DFT results

With PET-OMAD-S (machine-learned potential), we obtain for Pb₄CdSTe₄ [No. 160] (remark: without LO-TO splitting) a highest optical phonon frequency at Γ of 187 cm^-1.
Calculations on Sn2TeS6 [P-31m] with LDA yield an E_form of -0.33 eV/atom.
With PBEsol, we obtain for Ti5Sn [Cmmm] a lowest zone-centre optic mode frequency (negative when imaginary) of 137.4 cm^-1.
Calculations on PdNi₂Al [No. 123] (at 7.5 GPa) with WC yield a net magnetic moment μ of 0.16 Bohr magnetons per atom.